DFT results

Crystal; System; Theory; Remark; Vacuum level step across the film (positive-polarization side minus negative-polarization side) [eV]
polar o-phase (Pca21) Hf0.5Zr0.5O2 (111) film with 10 layers of metal ions and vacuum on both sides; polar axis along c, alternating Hf and Zr planes, 1 OH⁻ adsorbed on the positive surface and 1 H⁺ on the negative surface per 45 Å² cell; r²SCAN on r²SCAN+rVV10 geometries; "not checked against measurements; sensitive to the arrangement of H"; 0.94